Calculated properties

| compound | system | functional | remark | ¹⁷O C_Q [MHz] |
|---|---|---|---|---|
| amorphous multicomponent oxide with In, Ga and Zn cations in a mole ratio of 3:2:1 | O atom (bonded to 1 In, 1 Ga and 2 Zn; 2.83 Å from the defect) at an O vacancy (charge 0; the missing O was bonded to 1 In, 1 Ga and 2 Zn; nearest metals In at 1.7 Å, Zn at 1.9 Å, Zn at 2.2 Å, Ga at 2.6 Å and In at 3.6 Å) | LAK on r2SCAN geometries | such values missed their lab check; a learned potential made the glass; includes a lasting rearrangement of the glass | -4.19 |